Task: estimate the DFT (r2SCAN) result for the (010) surface of Ti$_{2}$AgAl$_{3}$ (Cmmm, No. 65) (film thickness 12.4 Å).
Answer: mean nearest-neighbour distance 2.784 Å, height difference between the highest and lowest nuclei in the film 10.38 Å and minimum atomic pair distance r$_{min}$ 2.784 Å

Q: What does DFT (r2SCAN) give for the (001) surface of Ti$_{5}$C$_{4}$O (Immm, No. 71) (film thickness 15.2 Å)?
A: The mean nearest-neighbour distance is 2.077 Å, the height difference between the highest and lowest nuclei in the film is 13.65 Å and the minimum atomic pair distance r$_{min}$ is 1.996 Å.

Task: estimate the DFT (r2SCAN) result for the (110) surface of Y$_{3}$Cu$_{4}$Zn$_{2}$ (C2/m, No. 12) (film thickness 11.6 Å).
Answer: mean nearest-neighbour distance 2.610 Å, height difference between the highest and lowest nuclei in the film 10.41 Å and minimum atomic pair distance r$_{min}$ 2.388 Å

Q: What does r²SCAN+rVV10 give for a sheet of Mo2SeTe3 (Cm) (2 layers)?
A: The mean nearest-neighbour distance is 2.626 Å, the z$_{max}$ − z$_{min}$ of the atomic positions is 10.68 Å and the mean interlayer spacing ⟨d⟩ is 7.012 Å.

Task: estimate the DFT (r2SCAN) result for the (010) surface of Sc$_{3}$Zn$_{4}$Al$_{2}$ (C2/m, No. 12) (film thickness 8.6 Å).
Answer: mean nearest-neighbour distance 2.639 Å, height difference between the highest and lowest nuclei in the film 6.716 Å and minimum atomic pair distance r$_{min}$ 2.488 Å

Task: estimate the r²SCAN+D3(BJ) result for a free-standing 2D crystal of VSiTe (P4/nmm, No. 129) (3-layer-thick film).
Answer: mean nearest-neighbour distance 2.568 Å, z$_{max}$ − z$_{min}$ of the atomic positions 25.55 Å and mean interlayer spacing ⟨d⟩ 9.596 Å

Q: What does DFT (r2SCAN) give for the (010) surface of Sc2BiSbO8 (Cmmm) (10.4 Å film)?
A: The mean nearest-neighbour distance is 2.024 Å, the height difference between the highest and lowest nuclei in the film is 9.597 Å and the minimum atomic pair distance r$_{min}$ is 1.944 Å.

Q: What does DFT (r2SCAN) give for the (001) surface of PtNiSi (P4/nmm) (12.0 Å film)?
A: The mean nearest-neighbour distance is 2.366 Å, the height difference between the highest and lowest nuclei in the film is 9.988 Å and the minimum atomic pair distance r$_{min}$ is 2.298 Å.

Q: What does DFT (r2SCAN) give for the (110) surface of Zr$_{4}$AgZn (P4/mmm, No. 123) (film thickness 9.2 Å)?
A: The mean nearest-neighbour distance is 2.887 Å, the height difference between the highest and lowest nuclei in the film is 7.504 Å and the minimum atomic pair distance r$_{min}$ is 2.839 Å.

Q: What does hybrid DFT (HSE06) give for the (10$\bar{1}$1) surface of LaYO$_{3}$ (R$\bar{3}$, No. 148) (film thickness 9.8 Å)?
A: The mean nearest-neighbour distance is 2.190 Å, the height difference between the highest and lowest nuclei in the film is 8.976 Å and the minimum atomic pair distance r$_{min}$ is 2.112 Å.

Task: estimate the DFT (r2SCAN) result for the (100) surface of Ir3Rh (I4/mmm) (7.6 Å film).
Answer: mean nearest-neighbour distance 2.628 Å, height difference between the highest and lowest nuclei in the film 5.726 Å and minimum atomic pair distance r$_{min}$ 2.598 Å

Q: What does DFT (r2SCAN) give for the (10$\bar{1}$0) surface of Sc$_{4}$IrCu$_{2}$Zn (R$\bar{3}$m, No. 166) (film thickness 5.3 Å)?
A: The mean nearest-neighbour distance is 2.633 Å, the height difference between the highest and lowest nuclei in the film is 4.214 Å and the minimum atomic pair distance r$_{min}$ is 2.541 Å.

Task: estimate the DFT (r2SCAN) result for the (100) surface of SrNbO3 (I4/mcm) (8.5 Å film).
Answer: mean nearest-neighbour distance 2.080 Å, height difference between the highest and lowest nuclei in the film 7.627 Å and minimum atomic pair distance r$_{min}$ 1.872 Å

Q: What does DFT (r2SCAN) give for the (100) surface of Pd$_{2}$AuIn$_{2}$ (P4/mbm, No. 127) (film thickness 7.4 Å)?
A: The mean nearest-neighbour distance is 2.754 Å, the height difference between the highest and lowest nuclei in the film is 5.943 Å and the minimum atomic pair distance r$_{min}$ is 2.717 Å.

Task: estimate the hybrid DFT (HSE06) result for the (100) surface of SrZnOTe (Cmc2$_{1}$, No. 36) (film thickness 6.4 Å).
Answer: mean nearest-neighbour distance 2.217 Å, height difference between the highest and lowest nuclei in the film 4.862 Å and minimum atomic pair distance r$_{min}$ 1.835 Å

Q: What does DFT (r2SCAN) give for the (10$\bar{1}$0) surface of NiAs-type NiPo (film thickness 14.4 Å)?
A: The mean nearest-neighbour distance is 2.679 Å, the height difference between the highest and lowest nuclei in the film is 13.15 Å and the minimum atomic pair distance r$_{min}$ is 2.586 Å.

Task: estimate the DFT (r2SCAN) result for the (110) surface of Ta$_{3}$Nb$_{4}$ (I4/mmm, No. 139) (film thickness 4.6 Å).
Answer: mean nearest-neighbour distance 2.684 Å, height difference between the highest and lowest nuclei in the film 2.317 Å and minimum atomic pair distance r$_{min}$ 2.680 Å

Task: estimate the hybrid DFT (HSE06) result for the (110) surface of YScIn$_{2}$N$_{4}$ (P4mm, No. 99) (film thickness 4.7 Å).
Answer: mean nearest-neighbour distance 2.218 Å, height difference between the highest and lowest nuclei in the film 2.435 Å and minimum atomic pair distance r$_{min}$ 2.085 Å

Q: What does r²SCAN+D3(BJ) give for a sheet of Ta2CrS5Se (Cm) (1 layer)?
A: The mean nearest-neighbour distance is 2.420 Å, the z$_{max}$ − z$_{min}$ of the atomic positions is 3.214 Å, the lattice parameter a is 5.730 Å and the lattice parameter b is 9.893 Å.

Q: What does DFT (PBEsol) give for a film, in (110) orientation, of ScSbSe (thickness t ≈ 11 Å (ordered-cell indices), Al substitution at the outermost Sc sites)?
A: The mean nearest-neighbour distance is 2.662 Å, the z$_{max}$ − z$_{min}$ of the atomic positions is 8.347 Å and the distance from a substituent to the closest unsubstituted atom of the slab is 2.481 Å.

Q: What does DFT (PBEsol) give for the (010) surface of CaMn2Bi2 (P21/m) (6.1 Å film) (remark: not the ground state)?
A: The mean nearest-neighbour distance is 2.738 Å, the height difference between the highest and lowest nuclei in the film is 4.591 Å and the minimum atomic pair distance r$_{min}$ is 2.593 Å.

Q: What does DFT (PBEsol) give for the (110) surface of MnPtCuAl (F$\bar{4}$3m, No. 216) (film thickness 10.6 Å)?
A: The mean nearest-neighbour distance is 2.554 Å, the height difference between the highest and lowest nuclei in the film is 8.708 Å and the minimum atomic pair distance r$_{min}$ is 2.514 Å.

Q: What does DFT (r2SCAN) give for the (110) surface of VRh3Ga2 (P4/mmm) (4.0 Å film)?
A: The mean nearest-neighbour distance is 2.496 Å, the height difference between the highest and lowest nuclei in the film is 2.277 Å and the minimum atomic pair distance r$_{min}$ is 2.416 Å.

Task: estimate the DFT (PBEsol) result for a tetragonal Co₂DySi₂(100) slab (#139) (film thickness 7.7 Å).
Answer: mean nearest-neighbour distance 2.356 Å, height difference between the highest and lowest nuclei in the film 5.974 Å and minimum atomic pair distance r$_{min}$ 2.192 Å

Q: What does r²SCAN+D3(BJ) give for a free-standing 2D crystal of TaPdTe$_{5}$ (Cmcm, No. 63) (1 monolayer)?
A: The mean nearest-neighbour distance is 2.737 Å, the z$_{max}$ − z$_{min}$ of the atomic positions is 4.482 Å, the lattice parameter a is 3.746 Å and the lattice parameter b is 15.51 Å.

Task: estimate the DFT (PBEsol) result for the (11$\bar{2}$0) surface of V$_{3}$AgS$_{6}$ (R$\bar{3}$, No. 148) (film thickness 8.2 Å).
Answer: mean nearest-neighbour distance 2.267 Å, height difference between the highest and lowest nuclei in the film 7.699 Å and minimum atomic pair distance r$_{min}$ 2.156 Å

Q: What does DFT (r2SCAN) give for the (100) surface of SrAg$_{4}$ (I4/mmm, No. 139) (film thickness 6.4 Å)?
A: The mean nearest-neighbour distance is 2.814 Å, the height difference between the highest and lowest nuclei in the film is 4.539 Å and the minimum atomic pair distance r$_{min}$ is 2.619 Å.

Q: What does DFT (r2SCAN) give for the (100) surface of Ti3InN (C2/m) (17.7 Å film)?
A: The mean nearest-neighbour distance is 2.216 Å, the height difference between the highest and lowest nuclei in the film is 15.86 Å and the minimum atomic pair distance r$_{min}$ is 1.987 Å.

Task: estimate the DFT (PBEsol) result for a (100) film of Rh6CoPt2 (about 11 Å thick (on the ordered crystal's own axes), with Ir for the outermost Rh).
Answer: mean nearest-neighbour distance 2.585 Å, z$_{max}$ − z$_{min}$ of the atomic positions 9.785 Å and distance from a substituent to the closest unsubstituted atom of the slab 2.492 Å

Task: estimate the hybrid DFT (HSE06) result for a monoclinic Pb₃SSeTe(100) slab (#12) (film thickness 19.5 Å).
Answer: mean nearest-neighbour distance 2.914 Å, height difference between the highest and lowest nuclei in the film 18.43 Å and minimum atomic pair distance r$_{min}$ 2.644 Å

Q: What does DFT (r2SCAN) give for the (001) surface of VGe (P2$_{1}$3, No. 198) (film thickness 7.2 Å)?
A: The mean nearest-neighbour distance is 2.465 Å, the height difference between the highest and lowest nuclei in the film is 5.863 Å and the minimum atomic pair distance r$_{min}$ is 2.357 Å.

Q: What does hybrid DFT (HSE06) give for the (010) surface of AgCdAlTe3 (Cm) (4.4 Å film)?
A: The mean nearest-neighbour distance is 2.617 Å, the height difference between the highest and lowest nuclei in the film is 2.924 Å and the minimum atomic pair distance r$_{min}$ is 2.535 Å.